OFR2 gives a Sb-for-Sn substitution (next to 2 Bi, 6 Sc and 4 Sn) in Sc$_{2}$Sn$_{3}$Bi in I4$_{1}$/amd, #141 (1 in 12) (remark: doubtful: it includes the strain energy of another functional's geometry) a substitution energy of -0.19 eV. r2SCAN+SOC predicts that an In-for-Mg substitution in Mg$_{2}$Ni$_{3}$As in P6$_{3}$/mmc, #194 (1 in 12) (remark: doubtful: it includes the strain energy of another functional's geometry) has a substitution energy of 0.44 eV. r2SCAN+SOC gives a Ta-for-Zr substitution (site 1 of 2) in Zr$_{3}$MoRu$_{2}$Si$_{3}$ in Cm, #8 (1 in 9) a substitution energy of 0.74 eV. PBEsol predicts that a Zr-for-Ca substitution in CaNi$_{3}$Al$_{2}$ in P6/mmm, #191 (1 in 6) has a substitution energy of -0.15 eV. r2SCAN+D3(BJ) predicts that an I-for-Se substitution (site 1 of 2) in TaSe$_{2}$ in Cm, #8 (1 in 24) has a substitution energy of -0.03 eV. PET-OMat-S+D3(BJ) (machine-learned potential) gives a P-for-Se substitution in MgTl$_{2}$SiSe$_{4}$ in I$\bar{4}$2m, #121 (1 in 16) a substitution energy of 1.83 eV. PET-MAD-S 1.6 (machine-learned potential) predicts that a Ge-for-Ga substitution (next to 2 Ga, 6 Zn and 4 Zr) in Zr$_{2}$Zn$_{3}$Ga$_{3}$ in Pmmm, #47 (1 in 12) has a substitution energy of 0.10 eV. LDA gives Ta substituting for Ca in SrCaGaSi in Amm2 (1 in 7) (remark: doubtful: it includes the strain energy of another functional's geometry) a substitution energy of 2.91 eV. optB88-vdW predicts that an Ag-for-Y substitution in scheelite-type YVO$_{4}$ (1 in 4) (remark: doubtful: it includes the strain energy of another functional's geometry) has a substitution energy of 11.98 eV. BLYP gives a Cu-for-Rh substitution in LaRhNiAl$_{2}$ in Cmme, #67 (1 in 6) (remark: doubtful: it includes the strain energy of another functional's geometry) a substitution energy of 1.54 eV. PBEsol predicts that In substituting for Sn (site 2 of 3) in ZrMn6Sn6 in P6/mmm (1 in 18) has a substitution energy of 0.35 eV. LDA predicts that a Cd-for-Al substitution (site 1 of 2) in Ga$_{2}$AlP$_{3}$ in Pm, #6 (1 in 4) (remark: doubtful: it includes the strain energy of another functional's geometry) has a substitution energy of 1.99 eV. vdW-DF-cx gives a Pt-for-W substitution in WB in C2/c, #15 (1 in 14) (remark: doubtful: it includes the strain energy of another functional's geometry) a substitution energy of 1.87 eV. PET-OMat-S (machine-learned potential) gives Hg substituting for Cd in chalcopyrite CdSiAs2 in I-42d (1 in 10) a substitution energy of 0.53 eV. MACE-MPA-0 (machine-learned potential) predicts that a Bi-for-Ti substitution in brannerite-type UTi$_{2}$O$_{6}$ (1 in 8) has a substitution energy of 5.23 eV. r2SCAN+D3(BJ) predicts that a F-for-O substitution in Ti$_{3}$SiO in Cmcm, #63 (1 in 6) has a substitution energy of 2.26 eV. PBEsol predicts that a Bi-for-Te substitution (site 1 of 2) in InSbTe$_{2}$ in R3m, #160 (1 in 14) (remark: doubtful) has a substitution energy of 0.48 eV. PBEsol gives a Fe-for-Pt substitution (next to 12 Cu) in Pt$_{3}$AgCu$_{8}$ in Pmmm, #47 (1 in 12) a substitution energy of 1.36 eV. HSE06 gives a Sb-for-As substitution (site 2 of 2) in Ca$_{8}$As$_{5}$S in I$\bar{4}$, #82 (1 in 10) (remark: doubtful: this method may have relaxed the cell to another structure than the given one) a substitution energy of -0.01 eV. PBEsol gives Ga substituting for Cd (site 5 of 6) in Cd6Se5Te in Pm (1 in 12) a substitution energy of 0.70 eV. PBEsol predicts that a P-for-S substitution in MgAg$_{2}$GeS$_{4}$ in I$\bar{4}$, #82 (1 in 16) has a substitution energy of 1.81 eV. PBEsol gives a Ge-for-Si substitution in Ti$_{2}$RhSi$_{2}$ in P4/mbm, #127 (1 in 12) a substitution energy of 0.56 eV. TM gives a Pb-for-Si substitution (site 3 of 3) in Y$_{2}$Ir$_{3}$GaSi$_{4}$ in C222, #21 (1 in 12) (remark: doubtful: it includes the strain energy of another functional's geometry) a substitution energy of 1.92 eV. r2SCAN predicts that S substituting for N in Sc4InGaN2 in P-6m2 (1 in 8) has a substitution energy of 0.71 eV. PBEsol gives Ni substituting for Fe in V2MoFe in P4/mmm (1 in 8) a substitution energy of 0.32 eV. PET-OMat-S (machine-learned potential) gives a Si-for-Ge substitution in HfPtGe in Pnma, #62 (1 in 8) a substitution energy of -0.64 eV. optB88-vdW predicts that a Pt-for-W substitution in BaWO$_{4}$ in C2/c, #15 (1 in 4) (remark: doubtful: it includes the strain energy of another functional's geometry) has a substitution energy of 10.61 eV. r2SCAN predicts that a Bi-for-Sn substitution in Pt$_{2}$Sn$_{3}$ in R$\bar{3}$c, #167 (1 in 18) has a substitution energy of 0.44 eV. SOGGA gives an Al-for-Mg substitution in SrMg$_{2}$Rh$_{2}$ in I4/mmm, #139 (1 in 10) (remark: doubtful: it includes the strain energy of another functional's geometry) a substitution energy of -1.30 eV. PBEsol gives a Sb-for-Bi substitution in Au$_{6}$Sn$_{2}$Bi in C2/c, #15 (1 in 4) a substitution energy of 0.05 eV. PET-OMat-S (machine-learned potential) predicts that a W-for-Hf substitution in Hf$_{2}$ZrTiN$_{4}$ in R$\bar{3}$m, #166 (1 in 8) has a substitution energy of 3.62 eV. r2SCAN predicts that a vanadium-for-Ti substitution in TiNbSi$_{2}$As$_{2}$ in P4mm, #99 (1 in 4) has a substitution energy of 0.76 eV.